{"formula": "Si impurity at the Σ5 (210)[001] symmetric tilt grain boundary in face-centered cubic Al", "case": "most stable site, solute coverage of 1 atom per 0.89 nm²", "xc": "r²SCAN", "d_min(Si-Al) at the Si solute [Å]": 2.49, "Q_Bader(Si solute) [e]": -2.19, "site volume of the Si solute from Voronoi tessellation [Å^3]": 16.2}